Computed values

We ran GGA-PBEsol on a NaCl-type BaTe(110) slab (14.8 Å film) and found that its surface energy σ is 0.6 J m-2.
When the (001) surface of IrO2 (P42/mnm) (8.0 Å film) is calculated with rVV10, the electronic DOS in a window of about ±0.2 eV centered on the Fermi energy is 0.887 states/eV per atom.
When a KSnAs(10-10) slab (P6₃mc) (3.6 Å film) is calculated with GGA-PBEsol, the conduction band minimum below the vacuum level is 3.7 eV.
When Zn₁₆Ga₂Se₃S₆Te₉ (Cm) (far pair) is calculated with AM05 (remark: doubtful: it includes the strain energy of another functional's geometry), the pair binding energy (negative = bound) is -0.526 eV.